Sr16Ru15O48 in P-1 by r2SCAN meta-GGA → saturation magnetization 0.36 T, DOS spin polarization at E_F -100 %
La2Co in C2/m by r2SCAN meta-GGA → shortest Co–Co bond length 2.56 angstrom, shortest La–Co distance 2.59 angstrom
Rb2AcNpTe4 in P2/m by r2SCAN+rVV10 → E_f -1.6 eV/atom
Y2Cu3Ga in Imm2 by r2SCAN meta-GGA → ħω_p 4.53 eV, root mean square (RMS) electron velocity on the Fermi surface 4.55 ×10⁵ m/s, ρ_0 × λ 11.6 ×10⁻¹⁶ Ω m², ω_p,min 4.13 eV, ħω_p (max) 4.74 eV, resistivity–mean free path product along the best axis 10.3 ×10⁻¹⁶ Ω m²
Mo2Ru5AlB2 in P4/mbm by r2SCAN meta-GGA → shortest Ru–B distance 2.13 angstrom, shortest Ru–Al distance 2.54 angstrom, shortest Mo–B distance 2.57 angstrom
VW5Mo4 in P4/mmm by r2SCAN meta-GGA → principal EFG component V_zz at the V site -0.34 ×10²¹ V/m², asymmetry parameter of the electric field gradient at V 0.00, magnitude of C_Q(V) 0.422 MHz, highest-frequency V NQR line 0.091 MHz
ScMg4Zr2 in I4/mmm by r2SCAN meta-GGA → magnitude of C_Q(Zr) 3.29 MHz, highest-frequency Zr NQR line 0.986 MHz
Ni12Zn3Al in P4/mmm by r2SCAN meta-GGA → average Bader volume per Ni atom 11.7 Å^3, average Bader volume per Zn atom 10.4 Å^3, average Bader volume per Al atom 4.9 Å^3